Calculated properties

[DFT (r2SCAN)] ordered PbS0.625Se0.375 (Pmm2), neutral vacancy on the lead sublattice (V_Pb) (site 2 of 8), supercell size: 32 atoms, reference: pure elements: defect formation energy = 2.5 eV
[DFT-LDA] In6P2As3Sb (P1), neutral vacancy on the indium sublattice (V_In) (site 3 of 6), supercell size: 24 atoms, reference: pure elements (remark: doubtful: it includes the strain energy of another functional's geometry): defect formation energy = 2.5 eV
[SevenNet-l3i5 (machine-learned potential)] VTiHfSe6, neutral vacancy on the selenium sublattice (v_Se) (next to 2 Ti and 1 V) in a sheet, supercell size: 27 atoms, reference: pure elements: defect formation energy = 1.1 eV
[DFT (PBEsol)] Ru2LaSrSi2 (P4mm), neutral vacancy on the lanthanum sublattice (V_La), supercell size: 24 atoms, reference: pure elements: defect formation energy = 2.8 eV